Simulation summary

zinc-blende InP (F-43m), +1.2% shear strain between [110] and [001]
functional: PET-OMAD-S (machine-learned potential)
E(ε) − E(0): 0.526 meV per atom
shear stress: 0.534 GPa

Cr4Al (C2/m)
functional: HISS
cell volume per atom: 11.5 Å³ per atom